First-principles data

[HSE06] SmSbTe (P4/nmm), shear strain of +2.25% between the [110] and [001] directions: calculated bandgap = 0.00 eV
[PBEsol] ZrTi3Si8 (C222): a = 8.302 Å, cell parameter along the b axis = 8.634 Å, lattice parameter c = 4.841 Å, density = 4.398 g/cm3, ⟨dNN⟩ = 2.544 Å, minimum first-shell distance around Si = 2.515 Å